DFT results

With r²SCAN+rVV10 on r²SCAN geometries, we obtain for amorphous Zr2Al2O7 with one added Ge atom (in charge state +1, E_F = (E_VBM + E_CBM)/2, averaged over the most favourable site per cell) (remark: not checked against measurements; a learned potential made the glass; charge or spin leaves the guest in some cells) a heat of solution relative to bulk Ge of 2.12 eV and an E_sol (ref. free Ge atom) of -1.93 eV.
With r²SCAN, we obtain for Y at the Σ5 (310)[001] symmetric tilt grain boundary in fcc Cu (substituting for Cu 2.1 Å from the boundary plane, one solute atom per 0.81 nm²) (remark: this method missed its lab check) an energy of the segregated solute minus that of the solute on a substitutional site in bulk Cu of -0.81 eV.
With HSE06 on r²SCAN geometries, we obtain for an O atom (bonded to 1 In and 3 Zn; 3.09 Å from the defect) at an O vacancy holding two H (charge +2; as one H on metal and a hydroxyl; the missing O was bonded to 4 Zn; nearest metals Zn at 1.7 Å, Zn at 2.0 Å, Zn at 2.2 Å, Zn at 2.6 Å and In at 3.1 Å) in amorphous In-Zn-O with In:Zn = 1:5 (remark: such values missed their lab check; a learned potential made the glass; includes a lasting rearrangement of the glass) a ¹⁷O quadrupole coupling C_Q (eQV_zz/h) of 2.61 MHz.
With HSE06-D3(BJ)//r²SCAN+rVV10, we obtain for the reaction Zr* + 4 F* + 4 NH3(g) → Zr vacancy + Zr(NH2)4(g) + 4 HF(g) at a top Zr atom (originally bonded to 6 F; already out on the surface, 6.4 Å from its lattice site) on fluorine-terminated m-ZrO2(-111) with a F surface density of 18.0 nm⁻² (reconstructed surface, 1.33 nm² cell) (remark: r2SCAN+rVV10 missed its lab check on which materials etch; the surface has many rebuilt forms, and lower ones may exist; the surface is metastable, as it has a lower form) an energy change of the overall reaction per etched atom of 7.43 eV.
Calculations on oxygen interstitial close to the amorphous HfO2/amorphous In3GaZn2O8 interface (5.1 Å past interface 1 into the amorphous HfO2, for q = +2 bound to 3 Hf + 1 O, for q = -2 bound to 3 Hf, E_F at the a-In3GaZn2O8 valence-band edge, reference O2 molecules) with HISS (remark: one site in one model; the defect moves or rebonds away from this site; not checked against measurements) yield a defect formation energy E_f for q = +2 of 0.45 eV and a defect formation energy E_f for q = 0 of 0.65 eV.
With HSE, we obtain for a Hf_Al-Ti_Al pair in wurtzite AlN (most stable geometry for each charge state) (remark: the spin is unsure; not checked against measurements) a lowest principal value of the force dipole tensor at defect charge q = -1, Fermi level at the top of the valence band (positive when it dilates the crystal) of 13.4 eV, an intermediate principal double-force moment of the defect (elastic dipole, positive = expansive), charge -1, Fermi level at the top of the valence band of 23.1 eV and a largest principal elastic dipole component, q = -1, Fermi level referenced to and set at the VBM (positive sign for lattice dilation) of 29.7 eV.
Calculations on a Cl atom (in Cl3Si; bonded to Si) of the adsorbed product of the step SiCl4 → SiCl3* + Cl* on bare Rh(111) (coverage 1.01 per nm²) with PBEsol ΔSCF on r²SCAN+rVV10 geometries (remark: its lab check passed, but had no case like this; the product may have lower forms) yield a binding energy of the Cl 2p3/2 photoemission line (zero at the Fermi level, calibrated using one measured line) of 199.03 eV.
With HSE06 on r²SCAN geometries, we obtain for a Zn atom (bonded to 4 O and 1 H; to 4 O without the defect; 2.24 Å from the defect) at interstitial H (charge -1; as H on metal; nearest metals Zn at 1.7 Å, In at 1.9 Å, Zn at 2.2 Å, In at 2.5 Å and Zn at 2.9 Å) in amorphous In-Zn oxide (In:Zn = 1:3) (remark: such values missed their lab check; a learned potential made the glass; usually not the lowest form at this charge) a ⁶⁷Zn C_Q of -13.8 MHz.
With rev-vdW-DF2, we obtain for the band of the Al-O stretch of OH bonded to two Al and Hf (mixed with the Hf-O stretch of OH bonded to Hf; one mode per cell) at the reacting site after the step O-HfCl3* + H2O → O-HfCl2(OH)* + HCl (earlier: HfCl4 binds at O-H and loses Cl as HCl) on hydroxylated α-Al2O3(0001), with 15.3 bridging OH per nm² (1.4 nm² cell) (remark: the product may have lower forms) an average length of the stretching bonds of 1.866 Å.
Calculations on a single Bi adatom on the W(110) surface with transition-state theory on PBEsol with r²SCAN+rVV10's prefactor (remark: the same calculation in r2SCAN+rVV10 missed its lab check on barriers) yield an adatom hop rate per path along the easy diffusion direction at 25 °C of 610 s⁻¹, an adatom hop rate per path along the easy diffusion direction at 100 °C of 47000 s⁻¹, an adatom hop rate per path along the easy diffusion direction at 250 °C of 6.6e+06 s⁻¹ and an adatom hop rate per path along the easy diffusion direction at 400 °C of 1e+08 s⁻¹.
With ωB97M-V/SMD//B3LYP-D4, we obtain for the reaction HF + SiH2(OH)2 → SiHF(OH)2 + H2 in aqueous solution (un-ionized molecules at 1 M in pure water, without explicit solvation) (remark: checked against only a few measurements; the continuum hydrates HF too weakly) a reaction Gibbs energy Δ_rG at 25 °C of -127.2 kJ mol⁻¹ and an E_el(products) − E_el(reactants) of -122.0 kJ mol⁻¹.
With HSE, we obtain for a Te_Si-V_Si pair in c-Si (most stable geometry for each charge state) a relaxation volume for q = -1, E_F at the VBM of -8.8 Å3, a relaxation volume (charge state -1, electron reservoir at the CBM) of -5.9 Å3, a biaxial strain coefficient of the defect formation energy ((001) plane, tensile positive), lowest value over all orientations, charge state -1, Fermi energy at the valence-band edge of 39 meV/%, a biaxial strain coefficient of the defect formation energy ((001) plane, tensile positive), highest value over all orientations, charge state -1, Fermi energy at the valence-band edge of 125 meV/%, a minimum ∂E_form/∂ε over orientations, uniaxial tension along [110] with lateral relaxation, charge state -1, Fermi level at E_v of 7 meV/% and an upper limit over orientations of the formation energy vs. tensile strain slope, uniaxial stress along [110], charge -1, Fermi energy at the valence band edge of 102 meV/%.
Calculations on the reaction Co(CH2CHCH2)(CO)3* → Co(CH2CHCH2)(CO)2* + CO* on Co/Si-terminated CoSi(100) precovered with 5.1 CH3 per nm² (1.56 nm² cell) with harmonic transition-state theory on rev-vdW-DF2 (remark: this method missed its lab check on clean surfaces' barriers; may be too fast, as any rise to the separated fragments isn't counted) yield a log10 k_f(200 °C) in s⁻¹ of 8.2, a log10 k_f(300 °C) in s⁻¹ of 9.1, a log10 k_f(400 °C) in s⁻¹ of 9.8 and a log10(reaction probability per collision from the gas) at 300 °C, site blocking by the layer ignored of -0.3.
Calculations on one He atom in amorphous Ta3N5 network (lowest-energy site in one cell, centered 2.39 Å from the nearest atom of the pristine glass, shortest contact He–N 2.46 Å) with r²SCAN+rVV10 (remark: not checked against measurements; a learned potential made the glass; bonds of the glass change; counted from a lower form of the glass) yield a solution energy E_sol (gas-phase reference, negative = bound) of 0.30 eV and a zero-point vibrational energy (ZPVE) correction to the solution energy of 0.06 eV.
With HISS, we obtain for a Si dangling bond with three Si back-bonds in the near-interface region of Si(001) covered by HfO2 (0.6 Å into the Si from interface 1, the upper (001) face of Si against HfO2, total charge 0, reaction: Si• + H2 → Si-H + H) (remark: one path at one site in one model; the same calculation in HSE06 missed its lab check) a reaction energy from isolated reactants to isolated products of 1.16 eV.
Calculations on a Zn atom (bonded to 4 O; 3.29 Å from the defect) at an O vacancy (charge 0; the missing O was bonded to 4 Zn; nearest metals Zn at 1.5 Å, Zn at 1.6 Å, Zn at 1.9 Å, Zn at 2.2 Å and Zn at 3.1 Å) in amorphous Ga-Zn-O with Ga:Zn = 1:2 with LAK on r²SCAN geometries (remark: such values missed their lab check; a learned potential made the glass; the sign means little, as η is near 1) yield a ⁶⁷Zn C_Q of 25.6 MHz.
With rev-vdW-DF2//r²SCAN+rVV10, we obtain for the ligand transfer F* + TiCl4 → Cl* + TiFCl3, which hands Cl to a top La atom (originally bonded to 9 F; already with 1 Cl in place of as many F) on (0001) LaF3 (1.33 nm^2 surface supercell) (remark: not checked against measurements; other bonds change too) a pre-reaction adsorption energy, negative for a bound state of -0.97 eV, a reaction energy from the separated reactants to the separated products of -0.28 eV, a reaction energy to the adsorbed products, referenced to the separated reactants, excluding desorption of -1.22 eV and an energy to desorb the gaseous product of 0.94 eV.
With r²SCAN+rVV10//rev-vdW-DF2, we obtain for SiH3SiH2 on Si/Mo(321) at an Si precoverage of 5.4 atoms/nm² (cell cross-section 1.11 nm^2) (remark: the same calculation in rev-vdW-DF2 missed its lab check on clean surfaces; a bond is so stretched that an adsorbate may be little more than its pieces) a ΔE_f [SiH4(g)/H2(g) reference] of -3.17 eV.
With LAK with a full core hole on r²SCAN geometries, we obtain for the mean spectrum of 8 random O atoms in amorphous In-Ga-O with In:Ga = 1:5 (quenched, defect-free, sample ID 3, 1 eV broadening applied, energy calibrant: measured ZnO peak) (remark: not checked against measurements; a learned potential made the glass) an oxygen K-edge photoabsorption cross section at peak 1 of 2 of 1.07 Mb and an O K-edge absorption cross section at the 2nd of 2 peaks of 0.79 Mb.
With PBE0-D3(BJ)/SMD//B3LYP-D4, we obtain for Ti–O bond cleavage by H3PO4 in the titanium silicate cluster model Ti(OSiH3)2(OH)-OSiH3 in aqueous solution (extra explicit waters: 3, etchant: 1 M, path: new group binds to the metal first) (remark: this method missed its lab check; no saddle was found, so a constrained structure stands in for it; includes the metal's uptake of water; the metal may hold too few waters; forms with a further bridge, which can be much lower, were left out) a Gibbs free energy change from the isolated reactants to transition state 3 (titanium–oxygen bond scission) at 25 °C of 15.0 kJ mol⁻¹.
Calculations on the Cd_Sn defect in rutile SnO2 in P42/mnm, #136 (charge -1, spin 1/2, about C2h symmetry, nucleus: Sn with 6 O at 2.04 to 2.07 Å, 2.04 Å from the atom with the most spin, mean of 2 alike) with HSE yield a ∫(ρ↑ − ρ↓) dV over the atom's Voronoi cell of -0.002 electrons, a site-projected net spin of s character (PAW sphere) of -0.003 electrons, a p contribution to the site's PAW-sphere spin magnetisation of -0.002 electrons, an integrated d spin density inside the atomic PAW sphere of 0.004 electrons and a f-projected spin magnetization within the atom's PAW sphere of 0.001 electrons.
Calculations on an O atom (bonded to 2 In and 1 Ga; 2.74 Å from the defect) at interstitial H (charge +1; as a hydroxyl; nearest metals Ga at 2.5 Å, In at 2.7 Å, In at 2.9 Å, Zn at 3.1 Å and Ga at 3.1 Å) in amorphous In-Ga-Zn oxide (In:Ga:Zn = 2:3:1) with HSE06 on r²SCAN geometries (remark: such values missed their lab check; a learned potential made the glass) yield a ¹⁷O quadrupole coupling C_Q (eQV_zz/h) of -3.66 MHz.
Calculations on a B_Si-Ge_Si pair in quartz (SiO2) in P3221, #154 (overall spin moment 1 μB when the defect charge is 0, 0 μB when it is -1) with HSE yield a mass-weighted displacement ΔQ between charge states 0 and -1 of 4.31 amu^½ Å and a ΔR_max between charge states 0 and -1 of 0.58 Å.
With optB88-vdW//rev-vdW-DF2, we obtain for the reaction HfCp(NH)* → Hf(Cp)* + NH* on Hf/N-terminated HfN(100) (remark: the same calculation in rev-vdW-DF2 missed its lab check) an activation energy from the adsorbed reactant of 2.36 eV.
With B3LYP-D4/C-PCM, we obtain for the second intermediate in the aqueous cleavage of the Zr-O bond of Zr(OH)3-OZr(OH)3 (a cluster model of ZrO2) by two HF (3 further explicit waters, etchant at 1 mol/L, its parts already together, a path on which the metal first binds the new group; at this point: with the bond whole and a new group other than water on the metal) a length of the new Zr-F bond of 2.029 Å and an angle between the newly formed bond and the leaving-group bond of 83 degrees.
Calculations on the Au_Ga defect in β-Ga2O3 in C2/m, #12 (charge -1, spin 1/2, on the Ga site with 6 O at a mean 2.00 Å, about C1 symmetry, nucleus: O with 2 Ga at 1.80 Å and 1 Au at 2.09 Å, 2.09 Å from the atom with the most spin) with r²SCAN on HSE06 geometries (remark: in a test radical the isotropic part was over 25% off the all-electron value) yield a ¹⁷O Fermi contact term of -87.1 MHz and a ¹⁷O dipolar hyperfine coupling T (A∥ = a_iso + 2T) of -13.2 MHz.
Calculations on H3PO4-mediated Si–N bond hydrolysis in SiF3–N(CH3)SiH3 (SiCN cluster model) in water (microsolvated by 3 extra waters, 1 mol/L etchant, associative route) with ωB97M-V/C-PCM//B3LYP-D4 (remark: this method missed its lab check; ωB97M-V's Si-N barriers are far below those from measured etch rates) yield a ΔG‡ at 25 °C (maximum rise in G from the reactants or any prior minimum) of 49.1 kJ mol⁻¹ and a log10 k (Eyring, per bond, k in s⁻¹, 25 °C, 1 M etchant) of 4.2.
With HSE, we obtain for a vacancy of C next to interstitial H in C in Fd-3m (net spin 0 μB at charge +1 and 1 μB at charge 0) (remark: may be a broken-symmetry spin state; such values missed their lab check) a PL FWHM (0 K, electron capture, initial charge +1) of 0.26 eV and a FWHM at 0 K of the luminescence from hole capture by a centre of charge 0 of 0.24 eV.
Calculations on W diffusing along the (10-13)[1-210] STGB of hcp Ru with GGA-PBEsol (remark: the same calculation in r2SCAN missed its lab check) yield an energy of substitutional W above the most favourable W configuration there of 0.00 eV and an energy of the W_Ru–V_Ru pair relative to the most stable W state there of 2.19 eV.
With r²SCAN, we obtain for Rh migration by the interstitial mechanism in CoSi2 in Fm-3m a Bader charge of Rh in the lowest-energy configuration of -1.69 e, a μ(Rh) in the lowest-energy state of 0 μ_B, a ground-state relaxation volume of 9.5 Å3, a shortest Rh-Si distance in the lowest-energy state of 2.41 Å and a shortest Rh-Co distance in the lowest-energy state of 2.62 Å.
With HSE06//r²SCAN+rVV10, we obtain for the removal of one surface atom as SiO(g) on Si0.5Ge0.5(100)-p(2×2) buckled dimers + 3.3 O/nm² (adsorbed on the bare surface) (1.23 nm^2 surface supercell) (remark: not checked against measurements; a rebuilt layer, which a real surface needn't reach; an upper bound; one random arrangement of the alloy) a removal energy of the most easily removed site found, with surface species providing any ligands of 3.51 eV.
With harmonic transition-state theory on optB88-vdW//rev-vdW-DF2, we obtain for the reaction CH3N(CH3)CH2CH2NCH3* → CH3N(CH3)CH2CH2NCH2* + H* on Al-terminated NiAl(100) (remark: the same calculation in rev-vdW-DF2 missed its lab check on barriers; the barrier may be too low, as DFT didn't follow the whole path) a log10 k_f(200 °C) in s⁻¹ of 4.7, a log10 k_f(300 °C) in s⁻¹ of 6.2, a log10 k_f(400 °C) in s⁻¹ of 7.2 and a base-10 logarithm of the per-site reverse rate constant in s⁻¹ at 300 °C and unit coverages of 0.6.